[VASP (PBE)] 50 nm of Ge with 2×10¹⁹ cm⁻³ P on 1×10¹⁶ cm⁻³ Ga, after 2500 s at 550 °C: active dopant at the surface = 1.93 10¹⁹ cm⁻³